Calculated properties

Cd2UOsO8 (space group Cmmm) by DFT-r2SCAN -> E above hull 45 meV/atom, cohesive energy 5.08 eV atom⁻¹, ρ_calc 8.07 g/cm³, formation energy per atom including spin-orbit coupling -1.900 eV atom⁻¹